DFT results

MgSiO₃ in non-crystalline form, one Ne atom, at one cell's bottleneck, in a ring of 1 Mg, 4 Si and 5 O atoms, centred 1.77 Å from the nearest atom of the undisturbed glass, closest contact Ne to O 2.28 Å; r2SCAN+rVV10 (remark: a learned potential made the glass); length of the activated jump: 6.5 angstrom; maximum net displacement of a glass atom in the jump over the barrier: 0.2 angstrom; single-hop migration barrier from the shallower site (coarser settings): 1.74 eV; diffusion barrier of that individual hop from its more stable site, with coarser settings: 1.75 eV
amorphous silicon nitride with excess silicon and 13 at.% incorporated H (SiN:H, simulated as Si₅₂N₅₆H₁₆), one He atom, at one cell's bottleneck, in a ring of 5 Si and 5 N atoms, centred 1.08 Å from the nearest atom of the undisturbed glass, closest contact He to H 1.72 Å; r2SCAN+rVV10 (remark: the glass is a bond-switching model); length of the activated jump: 5.3 angstrom; maximum net displacement of a glass atom in the jump over the barrier: 0.2 angstrom; single-hop migration barrier from the shallower site (coarser settings): 0.20 eV; diffusion barrier of that individual hop from its more stable site, with coarser settings: 1.71 eV
TiSi₂O₆ in non-crystalline form, one He atom, at one cell's bottleneck, in a ring of 2 Ti, 4 Si and 6 O atoms, centred 2 Å from the nearest atom of the undisturbed glass, closest contact He to O 2.32 Å; r2SCAN+rVV10 (remark: a learned potential made the glass); length of the activated jump: 3.8 angstrom; maximum net displacement of a glass atom in the jump over the barrier: 0.1 angstrom; single-hop migration barrier from the shallower site (coarser settings): 0.19 eV; diffusion barrier of that individual hop from its more stable site, with coarser settings: 0.20 eV